Computed values

We ran r²SCAN on O-site F (FO) in α-quartz SiO2 (space group P3_221) (net spin moment: 0 μB for charge +1, 1 μB for charge 0) (remark: one charge is never the lowest (negative U); such energies were too low in their lab check) and found that its vertical photoionization energy (electron release from charge 0) is 5.19 eV and its vertical emission energy if radiative (hole capture at charge 0) is 1.42 eV.
When O interstitial in 2:3:1 (In:Ga:Zn) amorphous In-Ga-Zn oxide (site with a peroxide configuration at q = 0, O–In bonds of 2.13 and 2.19 Å on one O, O–Ga of 2.00 Å and O–Zn of 2.01 Å on the other) is calculated with r²SCAN (remark: a learned potential made the glass; not checked against measurements, and a related check on crystals missed; a single hole may be bound too weakly; one site in one model), the effective correlation energy U is -0.96 eV.
When the transition state of the gas-phase addition MoO2(acac)2 + HCl → MoO(acac)2(OH)Cl (singlet path; acac: acetylacetonate) is calculated with ωB97X-D3(BJ), the magnitude of the imaginary frequency is 99 cm-1 and the total Hirshfeld charge on the first reactant's atoms is 0.37 e.
When the gas-phase reaction SiPh(OMe)3 → SiHPh(OMe)2 + HCHO is calculated with transition-state theory on ωB97M-V//PBE0-D3(BJ) (remark: not checked against measurements), the log10 of the high-pressure rate constant in s⁻¹ (200 °C) is -21.8, the log10 of the high-pressure rate constant in s⁻¹ (300 °C) is -15.7 and the log10 of the high-pressure rate constant in s⁻¹ (400 °C) is -11.4.
When an O atom (bonded to 3 In; 3.89 Å from the defect) at interstitial H (charge -1; as a hydroxyl; nearest metals Ga at 2.4 Å, In at 2.5 Å, Zn at 2.7 Å, In at 2.9 Å and In at 3.0 Å) in a-InGaZnO4 at a low density of 4.75 g/cm³ is calculated with LAK on r2SCAN geometries (remark: such values missed their lab check; a learned potential made the glass; metals trap two of the electrons, and in HSE06 such forms are almost never as stable as charge +1), the quadrupole coupling C_Q of ¹⁷O is 4.10 MHz.
We ran harmonic transition-state theory on rev-vdW-DF2 on the elementary step Al(CH3)2Br* → Al(CH3)Br* + CH3* on Al3Sc(111) with mixed Al/Sc termination (remark: this method missed its lab check on barriers) and found that its log10 of the forward rate constant in s⁻¹ (200 °C) is 7.7, its log10 of the forward rate constant in s⁻¹ (300 °C) is 8.5, its log10 of the forward rate constant in s⁻¹ (400 °C) is 9.1, its log10 of the backward rate constant in s⁻¹ (300 °C, per site at unit coverages) is 7.3 and its log10 of the reaction probability per collision from the gas (300 °C) is 0.0.
We ran RPBE on rescaled r2SCAN geometries on a freestanding 0.84-nm-diameter nanowire oriented along the [100] direction of RhSi (space group P2_13) (Rh10Si10 per period, 20 atoms in total) (remark: not checked against measurements) and found that its excess energy over the bulk crystal (0 K) is 0.562 eV/atom and its excess energy per nominal surface area (0 K) is 1.43 J/m².
We ran optB88-vdW//rev-vdW-DF2 on CH3OH adsorbed on Mo(110) precovered with 5.3 Br per nm² (1.12 nm² cell) (remark: the same calculation in rev-vdW-DF2 missed its lab check on clean surfaces; the layer rearranges into a higher form than its reference, and a lower one may exist) and found that its adsorption energy (negative if bound) is -0.71 eV and its change in adsorption energy from the clean surface (positive if weaker) is 0.16 eV.
When InMe3 adsorbed on chlorinated monoclinic HfO2(-111), with 2.3 terminal Cl and 6.9 bridging Cl per nm² (coverage 0.76 per nm², reacted: split into InCH3 (unbound) and C2H6 (unbound), 2 In-C bonds opened and 1 C-C bond formed) is calculated with ωB97M-V//r2SCAN+rVV10 (remark: not checked against measurements; other products may be lower), the reactive adsorption energy from the gas (negative if exothermic) is -0.69 eV.
We ran r2SCAN ΔSCF on r2SCAN+rVV10 geometries on a C atom (in C11H24N3Zr, which has no bond to the surface; bonded to 3 H and N; C-N 1.45 Å; one of 5 alike) of reacted ZrCp(NMe2)3 (turned into C11H24N3Zr (with H from the slab, with no bond to the surface)) on H/Ru(0001) (1 ML, fcc hollow) (adsorbate coverage of 0.99 per nm²) (remark: not checked against measurements; other products may be lower; the hole is probably overscreened in this small cell; a charge-transfer final state, so the main line may lie higher) and found that its core-level C 1s binding-energy shift (relative to C bonded to 3 H and N in gaseous ZrCp(NMe2)3, after adding the adsorbate-free surface's work function) is 0.78 eV and its final-state (screening) part of the C 1s shift (relative to C bonded to 3 H and N in gaseous ZrCp(NMe2)3, after adding the adsorbate-free surface's work function) is -1.61 eV.
We ran r2SCAN+rVV10 on a short-circuited SrIrO3/PbZr0.5Ti0.5O3/SrIrO3 (001) capacitor with a tetragonal P4mm film and IrO2-terminated electrodes (17 cation planes thick, ending in PbO, ordered alloy, cubic perovskite SrIrO3 strained to fit the film, abrupt single-domain model, at the interface that the polarization points toward) (remark: not checked against measurements) and found that its distance from the film's outermost cations to the electrode's first plane is 1.57 Å, its buckling of the electrode's first plane is 0.26 Å, its Bader charge of the nearer half of the electrode is -2.85 e/nm², its mean Bader charge of the film's outermost O is -1.17 e and its greatest height of the film's O beyond its outermost cations is -0.28 Å.
When a surface Al atom (bonded to 4 O; 2.4 Å below the adsorbate-free surface's top heavy atom) beside reacted SiCl4 (split into Cl2Si (on O) and 2 × Cl (on Al)) on bare amorphous Al2O3 (coverage 0.90 per nm²) is calculated with r2SCAN ΔSCF on r2SCAN+rVV10 geometries (remark: its lab check passed, but had no case like this; one small patch, and a learned potential made the glass; its calibration, in a metal, may not carry over; other products may be lower), the core-level Al 2p3/2 binding energy (from the vacuum level of the adsorbate-free surface, calibrated to one measured line) is 80.64 eV.
We ran rev-vdW-DF2//r2SCAN+rVV10 on the etch reaction ZnO(s) + 2 CH3SH(g) → Zn(SCH3)2(g) + H2O(g) of ZnO (bulk) (space group P63mc) (remark: only r2SCAN+rVV10 has a lab check's verdict) and found that its overall reaction energy per atom removed is 0.69 eV.
When a freestanding 1.42-nm-thick (111)-oriented thin film of Ag (space group Fm-3m) (conduction along [10-1] at 300 K, 6 atomic planes thick) is calculated with PBEsol + non-self-consistent spin-orbit coupling on rescaled r2SCAN geometries (remark: not checked against measurements), the ballistic conductance per width (Fermi level shifted by -0.2 eV) is 16.6 G₀/nm, the ballistic conductance per width (Fermi level shifted by -0.1 eV) is 16.5 G₀/nm, the ballistic conductance per width (Fermi level shifted by +0.1 eV) is 17.0 G₀/nm and the ballistic conductance per width (Fermi level shifted by +0.2 eV) is 17.4 G₀/nm.
When intermediate 2 of Si(NHSiH3)2F-NHSiH3 + H2O (Si–N scission, HF-assisted, aqueous, silicon nitride cluster model) (3 further explicit waters, etchant at 1 mol/L, associative path; at this point: adduct) is calculated with B3LYP-D4/C-PCM, the Si-N distance (bond to the leaving group) is 1.730 Å, the Si-O distance (new bond) is 1.662 Å and the angle between the new bond and the bond to the leaving group is 121 degrees.
When gaseous MoH(CO)3 (name: tricarbonylhydridomolybdenum) is calculated with ωB97X-D3(BJ), the Hirshfeld charge on the Mo atom is 0.44 e, the Hirshfeld charge on the H atom is -0.16 e, the least positive Hirshfeld charge on one carbonyl ligand is -0.10 e, the most positive Hirshfeld charge on one carbonyl ligand is -0.09 e, the Hirshfeld spin population on the Mo atom is 0.57 and the Hirshfeld spin population on the H atom is 0.08.
When an isolated pair of neutral Cl and Mn atoms (lowest electronic state found, the interaction energy over the bare nuclei's repulsion) is calculated with scalar-relativistic r2SCAN (remark: not checked against measurements), the screening function (1.1 Å apart) is 0.00749, the screening function (1.2 Å apart) is 0.00518, the screening function (1.3 Å apart) is 0.00341, the screening function (1.4 Å apart) is 0.00207, the screening function (1.5 Å apart) is 0.00107 and the screening function (1.6 Å apart) is 0.000323.
When the gas-phase dissociative ionization e⁻ + AlH(PH3) → Al(PH3)⁺ + H + 2 e⁻ is calculated with ωB97M-V//ωB97X-D3(BJ) (remark: not checked against measurements), the thermochemical threshold energy at 0 K is 8.24 eV.
We ran HSE06 on an O atom (bonded to 2 Si at 1.62 to 1.69 Å with an angle of 120°; 3.3 Å from the defect's centre; 0.5 Å into the Si from the interface) at a Si dangling bond (backed by three Si, a model of the Pb1 centre) (charge +1; 1.4 Å into the Si from the interface) in a stack of SiO2 on Si(001) under 1.5% biaxial tension (remark: one small model of the interface) and found that its intrinsic-atomic-orbital (IAO) charge of O (ground state) is -0.88 e.
When the gas-phase dissociative electron attachment e⁻ + PtCp(OH) → Pt(OH)⁻ + Cp is calculated with ωB97M-V//ωB97X-D3(BJ) (remark: not checked against measurements), the thermochemical threshold energy at 0 K is 1.58 eV.
When Lu6Ni2Sn (space group Immm) (relaxed using the r2SCAN functional, a the shortest axis and c the longest) is calculated with r2SCAN with spin–orbit coupling, the mean Fermi velocity is 1.88 ×10⁵ m/s.
We ran RPBE on a Si dangling bond (backed by three C) near the interface of nitrided SiO2 on the polar faces of 4H-SiC (0.7 Å into the 4H-SiC from interface 1, the Si face, (0001), of 4H-SiC against nitrided SiO2, total charge 0, reaction: Si• + H2 → Si-H + H) (remark: one path at one site in one model; a doubtful saddle; no saddle lies above both ends; the same calculation in HSE06 missed its lab check) and found that its energy of the transition state relative to the neutral dangling bond alone and H2 in the gas is 1.20 eV.
We ran r2SCAN+rVV10 on the reaction Si-N + NH3 → Si-NH2 + H-N of one molecule with one Si-N bond in glassy Si4O5N2 (single representative site, initially r(Si–N) = 1.71 Å, 4 N on the attacked Si, 3 Si on the leaving N, angles to the bond 113°/129°, transition state) (remark: a learned potential made the glass; other bonds change too; the attacked bond doesn't fully break) and found that its Bader charge of the attacked Si is 3.08 e, its Bader charge of the leaving N is -2.13 e, its Bader charge of the molecule's N is -1.57 e and its Bader charge of the transferred H is 0.53 e.
When the reaction CH3OH* → CH3O* + H* on Si-terminated TaSi2(10-12) is calculated with harmonic transition-state theory on RPBE//rev-vdW-DF2 (remark: the surface itself rearranges), the log10 of the forward rate constant in s⁻¹ (200 °C) is 7.7, the log10 of the forward rate constant in s⁻¹ (300 °C) is 8.7, the log10 of the forward rate constant in s⁻¹ (400 °C) is 9.4, the log10 of the backward rate constant in s⁻¹ (300 °C, per site at unit coverages) is 0.2 and the log10 of the reaction probability per collision from the gas (300 °C) is -7.9.